tetragonal tantalum monoarsenide (No. 109), isolated 0.45 nm thick (112) slab, 4 atomic layers thick, inequivalent surfaces, Ta termination on top, current in the [1-10] direction at 300 K
functional: RPBE on rescaled r2SCAN geometries
remark: not checked against measurements
ballistic conductance per unit width for a Fermi level shift of -0.2 eV: 2.65 G₀/nm
ballistic conductance per unit width for a Fermi level shift of -0.1 eV: 1.13 G₀/nm
ballistic conductance per unit width for a Fermi level shift of +0.1 eV: 0.858 G₀/nm
ballistic conductance per unit width for a Fermi level shift of +0.2 eV: 1.78 G₀/nm

cubic iridium (No. 225), isolated 4.04 nm thick (100) slab, 21-monolayer film, J ∥ [001], 300 K
functional: PBEsol + non-self-consistent spin-orbit coupling on rescaled r2SCAN geometries
remark: not checked against measurements; a lower magnetic state may have been missed
ballistic conductance per unit width for a Fermi level shift of -0.2 eV: 81.4 G₀/nm
ballistic conductance per unit width for a Fermi level shift of -0.1 eV: 82.8 G₀/nm
ballistic conductance per unit width for a Fermi level shift of +0.1 eV: 83.4 G₀/nm
ballistic conductance per unit width for a Fermi level shift of +0.2 eV: 83.3 G₀/nm

cubic ruthenium monoaluminide (No. 221), isolated 1.05 nm thick (110) slab, 5-monolayer film, J ∥ [1-10], 300 K
functional: r2SCAN
remark: not checked against measurements; magnetic here, unlike the bulk, perhaps spuriously; functionals differ widely on its moments
ballistic conductance per unit width: 12.5 G₀/nm
ballistic Landauer conductance per cross-sectional area G/A: 0.916 ×10¹⁵ S/m²
(G_bal/A)/(G_bal/A)_bulk: 0.673
conductivity relative to bulk at the same constant relaxation time: 0.527
majority-spin fraction of the ballistic conductance: 41 %

tetragonal niobium monoarsenide (No. 109), isolated 0.59 nm thick (001) slab, asymmetric slab of 4 atomic layers, ordered N adlayer (8.3 atoms/nm²) on the Nb-terminated top surface, 300 K, transport along the higher-conductivity in-plane <100> direction
functional: r2SCAN
remark: not checked against measurements
ballistic conductance per unit width: 6.07 G₀/nm
ballistic Landauer conductance per cross-sectional area G/A: 0.798 ×10¹⁵ S/m²
(G_bal/A)/(G_bal/A)_bulk: 15.8
conductivity relative to bulk at the same constant relaxation time: 11.8

hexagonal niobium disilicide (No. 180), isolated 0.88 nm thick (0001) slab, 4-monolayer film, J ∥ [10-10], 300 K
functional: PBEsol on rescaled r2SCAN geometries
remark: not checked against measurements
ballistic conductance per unit width: 6.87 G₀/nm
ballistic Landauer conductance per cross-sectional area G/A: 0.609 ×10¹⁵ S/m²
(G_bal/A)/(G_bal/A)_bulk: 1.75
conductivity relative to bulk at the same constant relaxation time: 1.53

cubic tantalum metal (No. 229), isolated 1.17 nm thick (110) slab, 5 layers of atoms, upper face decorated with ordered nitrogen adatoms (6.5 nm⁻²), J ∥ [1-1-1], T = 300 K
functional: RPBE on rescaled r2SCAN geometries
remark: not checked against measurements
ballistic conductance per unit width: 14.6 G₀/nm
ballistic Landauer conductance per cross-sectional area G/A: 0.961 ×10¹⁵ S/m²
(G_bal/A)/(G_bal/A)_bulk: 0.569
conductivity relative to bulk at the same constant relaxation time: 0.334
fraction of the adsorbate-free film's ballistic conductance along the same lattice direction: 0.786

cubic molybdenum (No. 229), isolated 1.37 nm thick (111) slab, 15-monolayer film, J ∥ [1-21], 300 K
functional: PBEsol on rescaled r2SCAN geometries
remark: not checked against measurements
ballistic conductance per unit width: 9.29 G₀/nm
ballistic Landauer conductance per cross-sectional area G/A: 0.531 ×10¹⁵ S/m²
(G_bal/A)/(G_bal/A)_bulk: 0.415
conductivity relative to bulk at the same constant relaxation time: 0.144

cubic platinum (No. 225), isolated 0.42 nm thick (110) slab, 3-monolayer film, J ∥ [001], 300 K
functional: RPBE on rescaled PBEsol geometries
remark: not checked against measurements
ballistic conductance per unit width for a Fermi level shift of -0.2 eV: 7.52 G₀/nm
ballistic conductance per unit width for a Fermi level shift of -0.1 eV: 8.44 G₀/nm
ballistic conductance per unit width for a Fermi level shift of +0.1 eV: 7.64 G₀/nm
ballistic conductance per unit width for a Fermi level shift of +0.2 eV: 7.28 G₀/nm